First-principles data

formula	space group	system	method	remark	result
Hf2N6Ti3Zr	C2/m, No. 12	at 3 GPa	PBEsol	without LO-TO splitting	top optical phonon 570 cm⁻¹
In8NiPd3	Pm-3m, No. 221	-	MACE-MPA-0 (machine-learned potential)	-	energy of formation -0.33 eV per atom
HIK2S	P21/m, No. 11	-	r2SCAN	without LO-TO splitting	top optical phonon 2649 cm⁻¹
CdS4Zn3	Amm2, No. 38	-	SevenNet-0 (machine-learned potential)	-	energy of formation -0.75 eV per atom
Ca2HfZrN4	P2/m	-	MS-PBEl	-	energy of formation -1.49 eV per atom
AsLiOSr2	P4/mmm, No. 123	-	SevenNet-l3i5+D3(BJ) (machine-learned potential)	without LO-TO splitting	top optical phonon 443 cm⁻¹
Ca2LaNbO6	R3, No. 146	-2% biaxial strain in the (0001) plane	r²SCAN+rVV10	-	energy relative to the unstrained cell 9.242 meV/atom; mean in-plane stress, positive in tension -5.234 GPa
Al2NP	R3m, No. 160	-3.6% biaxial strain in the (0001) plane	SCAN0	-	calculated smallest direct gap 0.672 eV